An ordered monolayer of the aminosilane C22H49NSi (O-H* + R-SiMe2(NMe2) → O-SiMe2R* + HNMe2, R = octadecyl) on Si(111), with one OH on each top Si atom (3.13 molecules per nm², 2 per cell) was studied in rev-vdW-DF2 (remark: this kind of calculation missed its lab check), where its monolayer thickness (top atom of the uncoated surface to top atom of the molecules, excluding H) equals 15.2 angstrom.
An ordered monolayer of the carboxylic acid C13H26O2 (R-COOH → RCOO* + H*, R = dodecyl, H* on a surface anion) on bare AlN(10-10) (2.59 molecules per nm², 2 per cell) was studied in rev-vdW-DF2 (remark: this kind of calculation missed its lab check), where its monolayer thickness (top atom of the uncoated surface to top atom of the molecules, excluding H) equals 9.4 angstrom.
Within rev-vdW-DF2, an ordered monolayer of the phosphonic acid C10H6F17O3P (R-PO(OH)2 → RPO3H* + ½ H2, R = 1H,1H,2H,2H-perfluorodecyl) on bare WC(0001), ending in W (2.28 molecules per nm², 1 per cell) (remark: this kind of calculation missed its lab check) is found to have a monolayer thickness (top atom of the uncoated surface to top atom of the molecules, excluding H) of 11.2 angstrom.
An ordered monolayer of the phosphonic acid C4H11O3P (R-PO(OH)2 → RPO3H* + ½ H2, R = butyl) on clean Al(111) (4.15 molecules per nm², 2 per cell) was studied in rev-vdW-DF2 (remark: this kind of calculation missed its lab check), where its monolayer thickness (top atom of the uncoated surface to top atom of the molecules, excluding H) equals 7.3 angstrom.